α′-V₂NaO₅ was studied in PBE+U (remark: in its own antiferromagnetic order), where its magnetic moment equals 0.00 μB/atom.

LiSrAl3N4 in P-1 was studied in SCAN, where its E_f equals -1.40 eV per atom.